Simulation summary

According to rVV10, C₁₃H₁₀N₄O₅ (space group C2) (at p = 2 GPa) (remark: doubtful) has a mh* (harmonic average over directions) of 2.527 m0.
At the SCAN level, Ni₂MgTe₃ (space group P6₃22) (+1.6% equibiaxial strain in (0001)) shows a density of states within about 0.4 eV of the Fermi energy of 0.583 states/eV per atom.
According to vdW-DF2, MoRu5 (space group Cmmm) (at 6 GPa) has a reflectivity at 589 nm of 73.25 %, an optical constant n at 589 nm of 3.608, an imaginary refractive index (589 nm) of 5.720, an optical constant n at 193 nm of 0.688 and an imaginary refractive index (193 nm) of 2.431.
At the HSE06 level, In₄NiPd (space group P4/mmm) (remark: without LO-TO splitting) shows an ω_max(Γ) of 181 cm⁻¹.
According to PBEsol, a 2D form of MoTaS₂Se₂ (remark: doubtful) has a work function Φ of 5.86 eV.
According to LAK, SnInAu₆ (space group P6̄m2) (remark: doubtful: it includes the strain energy of another functional's geometry) has a formation enthalpy of 0.03 eV/atom.
At the PBEsol level, FePt2B (space group Pnma) (on the lattice of FeCo2B) shows a magnetic moment of 0.34 μB per atom.
According to r2SCAN, YSb₂O₄Cl (space group P4/mmm) has an elastic Debye temperature θD of 375.6 K.
At the PET-OMat-S (machine-learned potential) level, Ga₂AuRh₄Fe (space group P4/mmm) (remark: doubtful: it relaxed to a cell whose proportions differ from the given one's by over 8%) shows an elastic stiffness coefficient c44 of 94.57 GPa, a VRH Poisson's ratio of 0.370, a longitudinal acoustic velocity (polycrystalline average) of 4.719 km s⁻¹, an isotropic aggregate VS of 2.143 km s⁻¹ and an elastic Debye temperature θD of 295.3 K.
According to PBEsol, Sn₄CoMn₃Y₂ (space group P4̄m2) has a magnetic moment of 0.74 μB per atom.
According to LDA, RuIr2Ge (space group Fm-3m) has a density of states within about 0.2 eV of the Fermi energy of 1.801 states/eV per atom, a mean Fermi speed of 2.187 10⁵ m/s, a spin polarization near the Fermi level of -31.10 % and a highest spin moment of any atom of 0.719 Bohr magnetons.
According to MACE-MPA-0 (machine-learned potential), BiGaRbH (space group P3m1) (remark: without LO-TO splitting) has an ω_max(Γ) of 1458 cm⁻¹.
According to PBEsol, Pd₆SbTe₂ (space group I4mm) (+1% equibiaxial strain in (001)) has a mean atomic volume of 18.7 Å3/atom.
According to PET-OMAD-S (machine-learned potential), Al₅P₂AsSb₂ (space group Imm2) has an elastic Debye temperature θD of 344.7 K.
At the PBEsol level, SiSn (space group P3m1) (-2.25% equibiaxial strain in (0001)) shows a mean atomic volume of 26.0 Å3/atom.
At the PBEsol level, Ba2OTe (space group P4/nmm) shows a polycrystalline shear modulus in the Voigt-Reuss-Hill approximation of 16.76 GPa, a Hill-averaged Young's modulus of 44.03 GPa, an elastic stiffness coefficient c11 of 63.42 GPa, an elastic stiffness coefficient c12 of 46.98 GPa and an elastic stiffness coefficient c13 of 14.98 GPa.